clean (110) surface of molybdenum, C atom (bonded to H, 2 C and Mg, and to Mo of the surface; one of 2 alike) of intact adsorbed MgCp2, coverage 0.89 × 10¹⁴ cm⁻²; RPBE ΔSCF on r2SCAN+rVV10 geometries (remark: not checked against measurements; partly dissociated, with a bond stretched by over 18%); core-level C 1s binding-energy shift (relative to C bonded to H, 2 C and Mg in gaseous MgCp2, after adding the adsorbate-free surface's work function) -1.16 eV
θ-CuAl2 with W substituted on Cu sites at the (112)[1-10] symmetric tilt grain boundary, substitutional at the most open Cu site, one solute per 0.83 nm²; DFT-r2SCAN (remark: not checked against measurements); bulk-to-segregation-site energy difference for the solute, substitutional in bulk CuAl2 as reference (negative = exothermic segregation) -0.95 eV
thermal ALD of NiSi on Ni/Si-terminated NiSi(111) from NiCp2, then SiH4, then H2, doses: 10 Pa for 2 s then 100 Pa for 10 s then 100 Pa for 10 s, with 5 s purges; a mean-field microkinetic model on optB88-vdW//rev-vdW-DF2 (worse than guessing on published processes) (remark: this model missed its lab check; the model has no sink for the precursor's carbon, so any that stays limits growth; no growth of NiSi; that may be false, as this functional puts deposition too far uphill); net per-cycle Ni growth at 100 °C 0.00 atoms/nm²; net per-cycle Si growth at 100 °C 0.045 atoms/nm²
2H-aluminum nitride, complex of a nitrogen monovacancy and a magnesium atom occupying an aluminum lattice site, charge +1, spin 1/2, about Cs symmetry, nucleus: Al with 4 N at 1.86 to 1.92 Å, 2.97 Å from the atom with the most spin, mean of 2 alike; DFT-HSE06 (remark: rough, as it's sensitive to the k-mesh; the isotropic part lacks core polarization); isotropic component of the aluminum-27 hyperfine interaction 9.06 MHz; b(²⁷Al) = (A_∥ − A_iso)/2 0.64 MHz
GaN (wurtzite), Zn content 16.7% and Hf content 16.7% of cation sites, (0001) film under -2% biaxial strain, one quasirandom Ga32Zn8Hf8N48 supercell, lowest of the unconstrained polarization-reversal paths found, 48 f.u. reversed; HSE06 on r2SCAN+rVV10 geometries (remark: not checked against measurements); polarization switching barrier 94.5 meV per formula unit
bare cubic TaN(100), distorted, C atom (bonded to 2 O, and to N and 2 Ta of the surface) of intact adsorbed CO2, coverage 0.65 per nm²; r2SCAN ΔSCF on r2SCAN+rVV10 geometries (remark: not checked against measurements; the thin slab distorts; the surface is metastable, as it has a lower form; the slab is probably too thin, so it may be 0.4 eV off; a bond of the surface opens); XPS chemical shift of C 1s vs. C bonded to 2 O in CO2(g) (adsorbate-free surface work function added) -7.34 eV; C 1s binding-energy shift excluding final-state relaxation, with the pre-adsorption surface work function added (reference: C bonded to 2 O in gas-phase CO2) -2.07 eV; final-state (FS) term of the C 1s CLS (ref. C bound to 2 O in CO2 gas, adsorbate-free surface WF added) -5.27 eV
reactant complex (RC) of the gas-phase OAT reaction Pt(CH3)2(CO) + N2O → PtO(CH3)2(CO) + N2, multiplicity = 1; ωB97X-D3(BJ); S_rel (298 K, 1 bar, separated reactants as zero) -144.8 J/(mol K); Σq_Hirshfeld (atoms of reactant 1) -0.11 e
N vacancy near the interface of SiO2 on Si3N4 (model 2), d = 4.9 Å from interface 2 into a-Si3N4, local coordination 3 × Si; TASK (remark: one site in one model; a metastable level in HSE06; not converged with the cell's size; the same calculation in HSE06 missed its lab check); (+1/0) charge transition level above the a-Si3N4 VBM 2.30 eV; (0/-1) charge transition level above the a-Si3N4 VBM 1.66 eV; (-2/-3) charge transition level above the a-Si3N4 VBM 2.76 eV
α-cristobalite SiO2(101) with 4.9 single silanols per nm², band of the Si-O stretch of OH bonded to Ga and Si (one mode per cell) at the reacting site after the step O-SiMe3* + GaMe3 → O-GaMe2* + SiMe4 (earlier: SiMe3(NMe2) binds at O-H and loses NMe2 as HNMe2), 1.6 nm² cell; DFT-PBEsol (remark: not checked against measurements; the product may have lower forms; rough, from few k-points); I_IR per cell (in-plane, x + y) 200 km/mol
gas-phase reaction ReF6 + HCl → ReClF5 + HF; transition-state theory with Eckart tunneling on CCSD(T)//ωB97X-D3(BJ) (remark: the same calculation in ωB97M-V missed its lab check on rates; strong spin-orbit coupling is left out; its basis overbinds saddles with such heavy atoms, so the barrier is probably too low); log₁₀[k_∞(100 °C)/(cm³ molec⁻¹ s⁻¹)] -27.2; log₁₀[k_∞(200 °C)/(cm³ molec⁻¹ s⁻¹)] -24.2; log₁₀[k_∞(300 °C)/(cm³ molec⁻¹ s⁻¹)] -22.3; log₁₀[k_∞(400 °C)/(cm³ molec⁻¹ s⁻¹)] -20.9
restructured bare β-Si3N4(0001) surface, one impact of a neutral 25 eV Cl atom, 0 K slab, normal-incidence trajectory whose line lies 1.78 Å from N 0.8 Å under the top and 0.46 Å from Si 1.9 Å under the top, taken at the projectile's force maximum; DFT-r2SCAN (remark: not checked against measurements; one trajectory, not a mean); E_pot relative to the resting slab plus the isolated projectile 13.72 eV
amorphous Si28B6P4O75 (BPSG, 3 B : 2 P : 14 Si), reaction B-O + H2S → B-SH + H-O of one molecule with one B-O bond, transition state of attack on B bonded to 3 O at one representative 1.38 Å bond, leaving O bonded to 1 B and 1 P, 142° bond angle at that O; r2SCAN+rVV10 (remark: the glass is a bond-switching model); net charge on the attacked B by Bader partitioning 2.28 e; leaving O Bader charge -1.47 e; net atomic charge of the molecule's S from Bader analysis -0.42 e; atoms-in-molecules (AIM) net charge of the transferred hydrogen 0.50 e
a-GaZnO (Ga:Zn = 1:5), O atom (neighbours Ga at 1.82 Å (which has 4 O), Zn at 1.97 Å (4 O), Zn at 2.04 Å (4 O), Zn at 2.07 Å (4 O)), quenched sample no. 5, free of defects, convolved with a 1 eV broadening function, energies calibrated on the observed peak of ZnO; r2SCAN with half a core hole (remark: not checked against measurements; a learned potential made the glass); σ_peak of the O K-edge absorption (single peak) 1.49 Mb
a-GaZnO (Ga:Zn = 1:2), Zn atom (bonded to 3 O; to 4 O without the defect; 2.05 Å from the defect) at an O vacancy with one H 2.6 Å away (charge -1; as H on metal; the missing O was bonded to 4 Zn; the metals nearest to the vacant site are Zn at 1.5 Å, Zn at 1.6 Å, Zn at 1.8 Å, Zn at 2.1 Å and Zn at 3.5 Å); DFT-r2SCAN (remark: not checked against measurements; a learned potential made the glass; metals trap two of the electrons, and in HSE06 such forms are almost never as stable as charge +1; without the cell's charged background, about 0.2 eV higher per unit of positive charge; with the core hole its sign may differ); initial-state Zn 1s core-level binding energy shift relative to the Zn average in the defect-free film 0.90 eV; Zn 1s binding energy shift without final-state effects, relative to the same atom in the absence of the defect 0.36 eV
exchange reaction Rh(CH3)F5(g) + Al(CH3)3(g) → Rh(CH3)2F4(g) + Al(CH3)2F(g); transition-state theory with Eckart tunneling on r2SCAN-D4//ωB97X-D3(BJ) (remark: not checked against measurements; in ωB97M-V at 300 °C it's limited by collisions, so only an upper bound; a species has a lower, rearranged form; needs a change of spin, so may be far slower; a far lower saddle may exist; overstated, as the saddle lies below the reactants; the pair may be trapped as a complex; a path in another spin may be far faster; a species is a high-lying quartet, not what would really form); common logarithm of the quartet-path rate coefficient (cm³ molec⁻¹ s⁻¹) in the high-pressure limit (HPL) at 100 °C -9.5; common logarithm of the quartet-path rate coefficient (cm³ molec⁻¹ s⁻¹) in the high-pressure limit (HPL) at 200 °C -9.5; common logarithm of the quartet-path rate coefficient (cm³ molec⁻¹ s⁻¹) in the high-pressure limit (HPL) at 300 °C -9.4; common logarithm of the quartet-path rate coefficient (cm³ molec⁻¹ s⁻¹) in the high-pressure limit (HPL) at 400 °C -9.4
amorphous In-Ga-Zn-O (In:Ga:Zn = 2:1:3), In atom (bonded to 6 O at 2.11 to 2.24 Å), pristine, quenched model 4; HSE06 on r2SCAN geometries (remark: such values missed their lab check, which had only other elements; a learned potential made the glass); nuclear quadrupole interaction constant C_Q(¹¹⁵In) -155 MHz
interstitial H in loosely packed, low-density amorphous InGaZnO4 (5.53 g/cm³), Ga-bound H in charge state -1, bond length 1.54 Å, min. H···O separation 2.62 Å; DFT-r2SCAN (remark: a learned potential made the glass; this method's wavenumbers just missed their lab check); highest harmonic wavenumber of H 2025 cm⁻¹; q_Bader(H) -0.37 e
4H-silicon carbide, complex of a vanadium atom occupying a silicon lattice site and a carbon-on-silicon antisite defect, 4H polytype, charge 0, C1 symmetry, atom: the defect's C, with 4 C as neighbours; DFT-r2SCAN; largest eigenvalue of the on-site force-constant matrix (all other atoms held fixed) 23.2 eV/Å²; on-site force constant along the intermediate principal axis (all other atoms fixed) 21.0 eV/Å²; on-site force constant along the softest direction (all other atoms fixed) 20.4 eV/Å²
amorphous In-Ga-Zn oxide (In:Ga:Zn = 2:3:1), In atom (with a share of the trapped electrons; neighbours O at 2.18, 2.20, 2.28, 2.45 and 2.45 Å; nearest metal Ga at 2.65 Å; 4.14 Å from the defect) at interstitial H (charge -1; as a hydroxyl; nearest metals Ga at 2.4 Å, Zn at 2.6 Å, In at 2.8 Å, Ga at 3.0 Å and Ga at 3.1 Å); LAK on r2SCAN geometries (remark: such values missed their lab check, which had only other elements; a learned potential made the glass; metals trap two of the electrons, and in HSE06 such forms are almost never as stable as charge +1; includes a lasting rearrangement of the glass); nuclear quadrupole interaction constant C_Q(¹¹⁵In) -362 MHz; asymmetry parameter of the nuclear quadrupole interaction 0.37
H diffusion along the coincidence interface of Rh(111) with N-terminated WC-type TaN(0001), matched at 16:13 surface cells, rotated by 13.9°, TaN strained by 1.5% and 1.5%; DFT-PBEsol (remark: the same calculation in r2SCAN missed its lab check; an idealized interface); E_m(H_i) along [-101] 0.41 eV; E_m(H_i) along [1-21] 0.41 eV
Br-for-OH exchanged (0.9 nm⁻²) reconstructed amorphous Al2O3 with OH, recoil ejection of Br from the surface, single trajectory, Br bonded to 1 surface Al atom and 0.55 Å lower than the highest atom, given 6.992 eV of kinetic energy along the outward normal, 1.11 nm² supercell, T = 0 K; r2SCAN molecular dynamics (remark: the fragment may still share charge with the slab where its flight was stopped; a learned potential made the glass); maximum restoring force on the Br atom 1.98 eV/Å; displacement of Br along the outward surface normal at the maximum restoring force 0.82 angstrom; emission angle with respect to the normal at the moment the bromine escapes the surface 12 degrees; in-plane E_k of the Br recoil as it escapes the surface 0.09 eV; slab KE as Br clears the surface 0.54 eV; maximum substrate atom displacement at the moment of Br escape 0.62 angstrom
hydroxylated m-HfO2(-111) (2.3 terminal OH nm⁻², 2.3 bridging OH nm⁻²), reaction O-TiCl3* + H2O → O-TiCl2(OH)* + HCl (co-reactant's ligand exchange; following O-H* + TiCl4 → O-TiCl3* + HCl; the grafted Ti is bonded to two O of the surface), 1.31 nm² supercell; r2SCAN+rVV10; change in outward dipole moment per cell from the pre-reaction to the post-reaction surface (any gaseous product removed) 0.49 e Å
β-ZrF4(100) bearing one additional ZrF4 unit, reaction Zr(CH3COO)3* + F* → ZrF(CH3COO)3(g) at the added Zr atom (originally bonded to 6 F), 1.54 nm² surface cell; r2SCAN+rVV10 (remark: not checked against measurements; crowded by its periodic images); energy cost of releasing the etch product from the surface into the gas phase 3.67 eV
surface reaction CH3CHO_ads → CH3CO_ads + H_ads on single-crystal Pt(111); rev-vdW-DF2 (remark: not checked against measurements); surface reaction energy ΔE, each adsorbate in its own cell -0.87 eV
gas-phase Rh(CH2CHCH2)3 + Si2Cl6 silylation product complex before separation into Rh(CH2CHCH2)2(SiCl3) and SiCl3CH2CHCH2, multiplicity = 1; PW6B95-D3(BJ)//ωB97X-D3(BJ) (remark: not checked against measurements); ΔH_298 with respect to the isolated reactants -144.1 kJ/mol
O vacancy near the amorphous Al2O3/β-Ga2O3(-201) interface, in the amorphous Al2O3, 0.7 Å away from interface 2; DFT-HSE06 (remark: one site in one model; shallow levels aren't counted; a lower structure may be missing); favored defect charge state with the Fermi level at E_V of β-Ga2O3 2 e; stable charge with the Fermi level at the CBM of β-Ga2O3 0.00 e
reaction Ti(N(CH3)2)3Cp(g) + 1/2 Si2Cl6(g) → TiSi(s) + 4 C2H4(g) + 3 HCN(g) + 1/2 H2(g) + 3 HCl(g); r2SCAN+rVV10//rev-vdW-DF2 (remark: this method missed its lab check, putting depositions too far uphill); reaction energy from total electronic energies 11.18 eV; ΔG at 200 °C with each gas at 1 bar 3.73 eV; ΔG at 300 °C with each gas at 1 bar 2.37 eV; ΔG at 400 °C with each gas at 1 bar 1.02 eV
Ir(hfacac)(CO)2 adsorbed on Ir(100), hfac: hexafluoroacetylacetonate; rev-vdW-DF2 (remark: this method missed its lab check); adsorption energy (negative values indicate binding) -3.51 eV; energy of formation from Ir(s), CH4(g), H2O(g), HF(g) and H2(g) 10.65 eV
amorphous In-Ga-Zn-O (In:Ga:Zn = 1:4:1), O atom (bonded to 2 In, 1 Ga and 1 Zn; 3.56 Å from the defect) at an O vacancy (charge 0; the missing O was bonded to 3 Ga; nearest metals Ga at 1.5 Å, Ga at 1.7 Å, Ga at 2.5 Å, Ga at 3.3 Å and Ga at 3.5 Å); HSE06 on r2SCAN geometries (remark: such values missed their lab check; a learned potential made the glass; the sign means little, as η is near 1); ¹⁷O C_Q -2.59 MHz
CH2 coadsorbed with EtCp on Rh(111) (EtCp preadsorbed at 1.9 nm⁻²), surface cell area 1.57 nm²; rev-vdW-DF2; d_min(C–Rh), adsorbate C to surface Rh 2.02 angstrom; d_min(H–Rh), adsorbate H to surface Rh 1.80 angstrom; longest C-H bond length in the adsorbate 1.22 angstrom
HfZrO4 [Pc], Rh on Hf's site, polar orthorhombic phase, Hf and Zr in alternate (001) planes, charge -2, spin 1/2, about C1 symmetry, nucleus: O with 1 Hf at 2.13 Å, 1 Rh at 2.13 Å and 2 Zr at 2.15 to 2.22 Å, 2.13 Å from the atom with the most spin; DFT-HSE06; ¹⁷O A-tensor eigenvalue of smallest magnitude -8.47 MHz; intermediate-magnitude principal value of the ¹⁷O hyperfine tensor -8.73 MHz; oxygen-17 hyperfine interaction tensor eigenvalue farthest from zero -13.6 MHz; core-polarization contribution to the ¹⁷O isotropic hyperfine coupling constant 0.53 MHz
thermal ALD of MoSi2 on Mo/Si-terminated tetragonal MoSi2(110) from MoO2Cl2, then SiH3Cl, doses: 10 Pa for 2 s then 100 Pa for 10 s, with 5 s purges; a mean-field microkinetic model on optB88-vdW//rev-vdW-DF2 (worse than guessing on published processes) (remark: this model missed its lab check; some by-products' volatility is assumed; no growth of MoSi2, with solid SiO2 favoured; that may be false, as this functional puts deposition too far uphill); net per-cycle Mo growth at 100 °C 0.00 atoms/nm²; net per-cycle Si growth at 100 °C 0.00 atoms/nm²; net per-cycle Mo growth at 300 °C 0.00 atoms/nm²; net per-cycle Si growth at 300 °C 0.00 atoms/nm²; net per-cycle Mo growth at 400 °C 0.00 atoms/nm²; net per-cycle Si growth at 400 °C 0.00 atoms/nm²